Computed values

Crystal  Space group  Case  Theory  Sn Mössbauer isomer shift with respect to CaSnO3 or SnO2 [mm/s]  Electric quadrupole splitting at the tin nucleus [mm/s]  Sn-site V_zz [×10²¹ V/m²]  Asymmetry parameter of the electric field gradient at Sn
B2 O6 Ra1 Sn1  R-3, No. 148  recoil-free γ-ray resonance absorption by tin-119  r²SCAN  -0.13  -0.13  1.51  0.00